Computed values

1. monoclinic HfO2(-111) hydroxylated to 2.3 bridged and 2.3 terminal OH groups/nm², Ta atom (in C8H20N2OTa; bonded to 2 N and O, and to 2 O of the surface) of the adsorbed product of the step O-Ta(NtBu)(NEt2)2* + H2O → O-Ta(NtBu)(NEt2)(OH)* + HNEt2 (earlier: Ta(NtBu)(NEt2)3 binds at O-H and loses NEt2 as HNEt2), 0.76 nm⁻² coverage: PBEsol ΔSCF on r2SCAN+rVV10 geometries (remark: its lab check passed, but had no case like this; its calibration, in a metal, may not carry over; the product may have lower forms; less sure for a transition metal in a compound) core-level Ta 4f7/2 binding energy (from the vacuum level of the adsorbate-free surface, calibrated to one measured line) 29.79 eV